Task: estimate the r2SCAN+rVV10 result for the band of the antisymmetric deformation of CH3 bonded to Si (6 modes per cell) at the reacting site before the step O-SiMe3* + MoO2Cl2 → O-MoO2Cl* + SiMe3Cl (earlier: SiMe3(NMe2) binds at O-H and loses NMe2 as HNMe2) on Q³ α-cristobalite SiO2(101) surface (4.9 SiOH nm⁻²) (supercell cross-section 1.6 nm²) (remark: such values missed their lab check in r2SCAN+rVV10).
Answer: ω_harm (lowest mode of the band) 1434 cm^-1, harmonic frequency ω of the band's highest-frequency mode 1465 cm^-1, harmonic IR band position for out-of-plane polarization 1460 cm^-1 and ν̃_harm for in-plane polarised light 1448 cm^-1